DFT results

formula, symmetry, case, method, remark, result
amorphous InGaZnO₄ surface with an OH density of 6.9 nm⁻², -, "reaction O-Sn(iPr)(NMe2)2* + H2O → O-Sn(iPr)(NMe2)(OH)* + HNMe2 (co-reactant's ligand exchange; following O-H* + Sn(iPr)(NMe2)3 → O-Sn(iPr)(NMe2)2* + HNMe2; the grafted Sn is bonded to two O of the surface), periodic surface cell, 1.16 nm²", rev-vdW-DF2//r2SCAN+rVV10, not checked against measurements; one patch of a glass that a learned potential made, "adsorption energy prior to reaction, negative for binding -0.80 eV; net reaction energy including product desorption, from separated reactants to separated products -0.27 eV; reaction energy from separated reactants to separated products, best site found -0.40 eV; energy change from separated reactants to products still adsorbed on the surface -0.61 eV; desorption energy of the volatile product 0.34 eV"
"Ca-doped, O-deficient tetragonal ZrO₂ (P42/nmc) with Ca on 3.12% of cation sites and compensating vacancies on 1.56% of O sites", -, "epitaxial constraint: polar phase (111), biaxial strain +2%, orientation of lowest energy for this phase, 1 SQS, Zr₃₁CaO₆₃", HSE06 on r2SCAN+rVV10 geometries, "the same calculation in r2SCAN+rVV10 missed its lab check; the tetragonal cell is distorted, and is tetragonal only on average", total energy relative to the ferroelectric orthorhombic (Pca2_1) film 11.4 meV per formula unit
"bare Si0.5Ge0.5(100), with buckled dimers (p(2×2))", -, "recoil ejection of Ge from the surface, kick along the outward normal to the Ge atom, which has 1 Ge-Ge and 2 Ge-Si bonds to the surface and lies 0.01 Å below the highest atom, 1.22 nm² cell at 0 K, one trajectory after a recoil of 7.778 eV", r2SCAN molecular dynamics, -, normal kinetic energy of the Ge atom at 13.09 fs 6.91 eV; normal kinetic energy of the Ge atom at 24.03 fs 5.54 eV; normal kinetic energy of the Ge atom at 39.16 fs 3.84 eV; normal kinetic energy of the Ge atom at 57.35 fs 2.63 eV; normal kinetic energy of the Ge atom at 74.98 fs 1.96 eV; normal kinetic energy of the Ge atom at 98.53 fs 1.36 eV
O₂ adsorbed on a β-Si₃N₄(0001) surface terminated with 6.0 OH nm⁻² and 6.0 NH nm⁻², -, molecularly adsorbed at 0.67 per nm², HSE06-D3//r2SCAN+rVV10, "not checked against measurements; the surface is metastable, as it has a lower form", adsorption energy (negative if bound) -0.11 eV
elemental ruthenium (Ru), "P6₃/mmc, No. 194", "Al randomly substituted for Ru, N_defects/N_sites = 6.2/100, static ions, directional average", PBEsol + Kubo-Greenwood, not checked against measurements, residual resistivity ρ_0 43.0 μΩ·cm; specific residual resistivity of the defects ρ_0/c 6.9 μΩ cm per % of sites
an isolated pair of neutral As and Pd atoms, -, "lowest electronic state found, classical scattering by the repulsive part of the potential, by centre-of-mass energy", scalar-relativistic MP2, not checked against measurements, elastic momentum-transfer cross section Q_m at 100 eV 4.38 Å²; elastic momentum-transfer cross section Q_m at 300 eV 2.87 Å²; elastic momentum-transfer cross section Q_m at 1000 eV 1.57 Å²; elastic momentum-transfer cross section Q_m at 3000 eV 0.832 Å²
nickel monoaluminide (NiAl), "Pm3̄m, No. 221", "[010]-oriented step edge on the aluminum-terminated (100) face, 1 ML high, unreconstructed", r2SCAN+rVV10 on rescaled PBEsol geometries, not checked against measurements; not converged with the slab's thickness or the k-mesh; fitted to a few narrow terraces, inverse-square step repulsion constant A (A/w² contribution to the step energy per length at separation w) 772 meV Å
common salt (NaCl), "Fm3̄m, No. 225", "(210) face, 16.3 Å thick slab, relaxed (1×1) surface cell, cleaved between planes 1.25 Å apart, both surfaces terminated by Na and Cl", DFT-r2SCAN, may be a surface state, energy to raise an electron from the highest filled state to the vacuum level 6.95 eV
reaction of HCl with YCl₂(H₂O)–OY(OH)₂(H₂O) (model compound for Y₂O₃) that cleaves the Y–O linkage in aqueous solution, -, "route starting with metal binding of the new group, in 1 M pre-associated etchant with 3 extra explicit solvent waters", ωB97M-V/C-PCM//B3LYP-D4, "this method missed its lab check; includes the metal's uptake of water; the metal may hold too few waters; forms with a further bridge, which can be much lower, were left out", "Gibbs free energy of the reactant complex relative to the separated reactants at 25 °C -186.8 kJ mol⁻¹; first transition-state free energy referenced to the reactants at infinite separation (yttrium–chlorine bond formation, 25 °C) -179.0 kJ mol⁻¹; relative Gibbs energy of intermediate 1 (bond intact, new group other than H2O on the metal center, 25 °C, separated reactants = 0) -214.1 kJ mol⁻¹; free energy of the second transition state (2 hydrogen transfers) with respect to the isolated reactants at 25 °C -136.2 kJ mol⁻¹; Gibbs energy of the 2nd intermediate with respect to the infinitely separated reactants at 25 °C (bond retained, new group other than water coordinated to the metal) -117.2 kJ mol⁻¹; ΔG(TS3, Y–O cleavage) vs. separated reactants at 25 °C -113.3 kJ mol⁻¹"
interstitially incorporated Si in amorphous Ta₅₀Si₂₀N₃₀, -, "optimized from starting points in the largest free-volume pockets, avg. over sites", RPBE on r2SCAN geometries, not checked against measurements; a learned potential made the glass; the glass settled further at some sites, solution energy referenced to bulk Si 0.62 eV
carborundum (SiC), "P6₃mc, No. 186", "substitutional As on the C site at the (5,3) triple Shockley stacking fault on the (0001) plane, 4H polytype, Zhdanov notation read towards the Si face, charge state +1", PBEsol on rescaled r2SCAN geometries (VASP), not checked against measurements; uncertain by about 0.01 eV from the potential step across the fault, energy change on moving the guest from a bulk cubic site on its lower-energy side of the polar fault to the site nearest the fault plane (negative if bound) 0.236 eV; energy change on moving the guest from a bulk cubic site on its lower-energy side of the polar fault to the lowest-energy site near the fault (negative if bound) 0.115 eV
an isolated pair of neutral Sr and Mo atoms, -, "lowest electronic state found, positive if the Mo end is positive", scalar-relativistic r2SCAN, -, dipole at 0.8 Å internuclear separation -0.69 D; dipole at 0.9 Å internuclear separation 0.08 D; dipole at 1 Å internuclear separation -0.20 D; dipole at 1.1 Å internuclear separation -0.08 D; dipole at 1.2 Å internuclear separation 0.05 D; dipole at 1.3 Å internuclear separation 0.08 D
single adsorbed tungsten atom on (110)-oriented molybdenum strained 3% in biaxial tension, -, -, DFT-PBEsol, the same calculation in r2SCAN+rVV10 missed its lab check on metal adatoms, atomic adsorption energy with respect to the isolated atom (negative means binding) -7.456 eV
CoSi₂(111) slab with one O atom substituted at the Co site 3.8 Å below its Si-terminated surface, -, off-site relaxation of O, rev-vdW-DF2, this method missed its lab check on pure metals; the thin clean slab is slightly more stable with its upper planes slid, "E_sub (O vs. H₂O(g) − H₂(g), Co vs. FM solid Co) 1.95 eV"
amorphous HfO2 with 6.7 OH per nm², -, "trichloro(cyclopentadienyl)hafnium adsorbed on a full inhibitor layer of bis(dimethylamino)dimethylsilane (bound by SiMe2(NMe2)2 + H* → SiC4H12N* + C2H7N; 1.7 per nm²), less one molecule per cell,, 1.19 nm² cell", transition-state theory on r2SCAN+rVV10, not checked against measurements; one patch of a glass that a learned potential made; with estimated vibrations, "activation energy of non-dissociative desorption at 250 °C (Arrhenius) 1.23 eV; log10 of the pre-exponential for desorption of the adsorbed molecule without reaction, in s⁻¹, at 250 °C 19.8; common logarithm of k_des in s⁻¹ for the molecularly adsorbed species leaving intact at 150 °C 5.1; common logarithm of k_des in s⁻¹ for the molecularly adsorbed species leaving intact at 250 °C 7.9; common logarithm of k_des in s⁻¹ for the molecularly adsorbed species leaving intact at 350 °C 9.8"
amorphous In-Ga-Zn oxide (In:Ga:Zn = 4:1:1), -, "In atom (bonded to 5 O; 3.29 Å from the defect) at an O vacancy holding one H (charge +1; as H on metal; the missing O was bonded to 2 In and 1 Ga; nearest metals In at 2.0 Å, In at 2.2 Å, Ga at 2.9 Å, In at 3.3 Å and In at 3.9 Å)", DFT-r2SCAN, "such values missed their lab check, which had only other elements; a learned potential made the glass; includes a lasting rearrangement of the glass", C_Q(¹¹⁵In) 119 MHz; quadrupolar asymmetry 0.80
(101̄4) surface of NiCl₂ with one extra NiCl₂ unit, -, "reaction Ni* + 2 Cl* + CH4(g) → NiCl(CH3)(g) + HCl(g) at the added Ni atom (originally bonded to 4 Cl), 1.44 nm^2 surface supercell", RPBE//r2SCAN+rVV10, r2SCAN+rVV10 missed its lab check on which materials etch; its electronic state is in doubt, overall reaction energy per atom removed 2.02 eV
"loss of one N atom from adsorbed NBN to the Rh(111) surface, leaving BN* and N*", -, -, harmonic transition-state theory on r2SCAN+rVV10//rev-vdW-DF2, the same calculation in rev-vdW-DF2 missed its lab check on barriers; the slab's lower magnetic state isn't used, log10 of the forward rate constant in s⁻¹ at 200 °C 1.2; log10 of the forward rate constant in s⁻¹ at 300 °C 3.2; log10 of the forward rate constant in s⁻¹ at 400 °C 4.7; base-10 logarithm of the per-site reverse rate constant in s⁻¹ at 300 °C and unit coverages 0.0
gaseous Zn4(OCH2tBu)4(Et)4 in the saturated vapor over solid Zn4(OCH2tBu)4(Et)4, -, "molecular crystal, space group P42/n, 2 formula units per primitive cell", PBE0-D4//rev-vdW-DF2, "the same calculation in rev-vdW-DF2 missed its lab check on differences between like compounds; melting and decomposition are ignored; this method overstates metal-organics' vapor pressures, on average over tenfold; a very soft mode may overstate the entropy and pressure", mole fraction in the saturated vapor at a total pressure of 1 Torr 0.99
Ta2N, P-3m1, "randomly placed W atoms on Ta sites, 12.1 per 100 lattice sites, or 18% of the Ta sites, atoms at rest, averaged over directions", PBEsol + Kubo-Greenwood, "not checked against measurements; a cell changed shape, which a film might not allow", residual resistivity ρ_0 29.5 μΩ·cm; specific residual resistivity of the defects ρ_0/c 2.4 μΩ cm per % of sites
polar Pca2₁ phase of Hf₀.₅Zr₀.₅O₂ with 12.5 cat.% Nd and compensating vacancies on 3.12% of O sites, -, "cell relaxed to zero stress, single Hf₁₄Zr₁₄Nd₄O₆₂ SQS, all units switched together through Pbcm, oxygen penetrating the cation planes", DFT-PBEsol, the same calculation in r2SCAN+rVV10 missed its lab check; real films switch at far lower fields, "intrinsic coercive field from the maximum slope of the switching path, forward 19.4 MV/cm; intrinsic coercive field from max. dE/dP along the path, backward switching 29.0 MV/cm"
cyclo[CCCHCHCHCH]_ads → cyclo[CCCCHCHCH]_ads + H_ads at the iridium (111) surface, -, -, optB88-vdW//rev-vdW-DF2, not checked against measurements, ΔE of reaction with adsorbates at infinite separation 0.68 eV
Nb₃Si₂, "P4/mbm, No. 127", at the r2SCAN equilibrium geometry, r2SCAN+SOC, -, average Fermi velocity 4.31 ×10⁵ m/s
otherwise H-terminated Si(001)-2×1 with +3.0% in-plane strain, -, "reaction Cl* + H* → HCl(g) (recombinative desorption; both atoms leave one Si atom) with both atoms from the first of two neighbouring top atoms that aren't dimerised (SiH-Cl and SiH-H), periodic surface cell, 2.51 nm²", transition-state theory on rev-vdW-DF2//r2SCAN+rVV10, r2SCAN+rVV10 missed its lab check on barriers, log10 k (k in s⁻¹) at 400 °C -4.3; log10 k (k in s⁻¹) at 600 °C -0.1; log10 k (k in s⁻¹) at 800 °C 2.5; log10 k (k in s⁻¹) at 1000 °C 4.3